{"compound": "α-cristobalite SiO2(101) surface with 4.9 single silanol groups per nm²", "system": "band of the antisymmetric Mo-Cl stretch of Cl bonded to Mo (the higher in wavenumber of 2 such; one mode per cell) at the reacting site before the step O-MoCl4* + NH3 → O-MoCl3(NH2)* + HCl (earlier: MoCl5 binds at O-H and loses Cl as HCl), slab model with a cell area of 1.6 nm²", "method": "r2SCAN+rVV10", "remark": "such values missed their lab check in r2SCAN+rVV10", "harmonic wavenumber [cm-1]": 434}
{"compound": "nitrogen substituting for oxygen in amorphous indium gallium oxide with In:Ga = 2:1", "system": "averaged across sites", "method": "DFT-HSE06", "remark": "a learned potential made the glass; not checked against measurements, and a related check on crystals missed; a single hole may be bound too weakly", "transition level below conduction band (+1/0) [eV]": 0.55, "transition level below conduction band (0/-1) [eV]": 0.56, "transition level above valence band (+1/0) [eV]": 1.90, "transition level above valence band (0/-1) [eV]": 1.89}
{"compound": "a-InGaZnO4 (low density, 5.24 g/cc)", "system": "Zn atom (bonded to 4 O; 3.07 Å from the defect) at an O vacancy (charge 0; the missing O was bonded to 2 Ga and 1 Zn; nearest metals Ga at 1.5 Å, Ga at 1.6 Å, Zn at 1.9 Å, Zn at 3.1 Å and Ga at 3.7 Å)", "method": "LAK on r2SCAN geometries", "remark": "such values missed their lab check; a learned potential made the glass", "quadrupole coupling C_Q of ⁶⁷Zn [MHz]": 29.5}
{"compound": "Cu2O(100) with 5.6 bridging OH per nm² (a model of copper's native oxide)", "system": "reaction O-H* + Ru(tmm)(CO)3 → O-Ru(CO)3(tmm·H)* (Ru(tmm)(CO)3 = tricarbonyl(trimethylenemethane)ruthenium) at a full inhibitor layer of aniline (bound by aniline + OH* → C6H6N* + H2O; 4.2 per nm²), less one molecule per cell,, 1.43 nm² cell, gas at 10 Pa", "method": "transition-state theory on rev-vdW-DF2//r2SCAN+rVV10", "remark": "not checked against measurements; from a constrained structure, not a true saddle; the product can fall back, so it assumes a further step that takes 1 s; with estimated vibrations", "log10 of the net rate per site in s⁻¹, ignoring competing reactions (150 °C)": -23.2, "log10 of the net rate per site in s⁻¹, ignoring competing reactions (250 °C)": -21.4, "log10 of the net rate per site in s⁻¹, ignoring competing reactions (350 °C)": -20.2}
{"compound": "non-crystalline HfO2 with 6.7 surface OH groups per square nanometer", "system": "MoO2Cl2 adsorbed on a full inhibitor layer of butylphosphonic acid (bound by BuPO3H2 + OH* → PC4H10O3* + H2O; 3.3 per nm²), less one molecule per cell,, 1.19 nm² periodic slab model", "method": "HSE06-D3(BJ)//r2SCAN+rVV10", "remark": "not checked against measurements; one patch of a glass that a learned potential made", "molecular adsorption energy (negative if bound) [eV]": -1.26}
{"compound": "Si(111) with one H on each top Si atom", "system": "etch step (*Si)GeCl3 + Cl(g) → *Si• + GeCl4(g) (Cl• breaking the last Ge-Si back bond, from the Ge side), in-plane supercell area: 1.15 nm2", "method": "HSE06-D3(BJ)//r2SCAN+rVV10 with a ωB97M-V cluster correction", "remark": "not checked against measurements; its electronic state is in doubt", "desorption energy of the gaseous product [eV]": 0.46}
{"compound": "the gas-phase ion-pair formation e⁻ + Rh(iPr-amd)(CO)2 → Rh(iPr-amd)(CO)⁻ + CO⁺ + e⁻", "system": "iPr-amd: N,N'-diisopropylacetamidinato", "method": "PBE0-D3(BJ)//ωB97X-D3(BJ)", "remark": "not checked against measurements", "thermochemical threshold energy at 0 K [eV]": 15.11}
{"compound": "bare C54 TiSi2(001) surface", "system": "reaction Ru(EtCp)(NC4H4) → C11H12NRu* + H* (by C-H scission; Ru(EtCp)(NC4H4) = (ethylcyclopentadienyl)(pyrrolyl)ruthenium), 1.57 nm² periodic slab model", "method": "rev-vdW-DF2//r2SCAN+rVV10", "remark": "r2SCAN+rVV10 missed its lab check on barriers; its electronic state is in doubt; the adsorbed molecule has a nearly broken bond; the slab has a lower form", "activation barrier (from the adsorbed state) [eV]": 0.91}
{"compound": "YAG (Y3Al5O12)", "space_group": "Ia-3d, cubic", "system": "Cl_O, μ_i = μ_i(pure element) for every species", "method": "rev-vdW-DF2 with HSE06 band edges", "remark": "not converged with the cell's size; not checked against measurements", "formation energy with Fermi level in mid gap [eV]": 3.80, "most stable charge with Fermi level in mid gap [e]": 1}
{"compound": "Mo(CO)* → Mo* + CO* on the Mo(321) surface", "method": "harmonic transition-state theory on rev-vdW-DF2", "remark": "this method missed its lab check on barriers", "log10 of the forward rate constant in s⁻¹ (200 °C)": 8.0, "log10 of the forward rate constant in s⁻¹ (300 °C)": 9.0, "log10 of the forward rate constant in s⁻¹ (400 °C)": 9.6, "log10 of the backward rate constant in s⁻¹ (300 °C, per site at unit coverages)": 10.2}
{"compound": "Al", "space_group": "Fm-3m, cubic", "system": "(111) cleavage with H occupying interstitial sites on the fracture plane, H on the relaxed fracture surface, cleaved across a 2.30 Å interplanar gap, 29.04 H atoms/nm² in the plane (2 per primitive planar cell), neutral supercell", "method": "DFT-r2SCAN", "Bader charge of H (the lower of its 2 distinct values) [e]": -0.01, "Bader charge of H (the higher of its 2 distinct values) [e]": 0.00, "shortest H-H distance [Å]": 0.742}
{"compound": "the reaction cyclo[CH(SiCl)CHCHCHCH]* → cyclo[CH(Si)CHCHCHCH]* + Cl* on Si-terminated NbSi2(10-12)", "method": "RPBE//rev-vdW-DF2", "remark": "the barrier may be too low, as DFT didn't follow the whole path", "activation barrier from the adsorbed reactant [eV]": 0.36}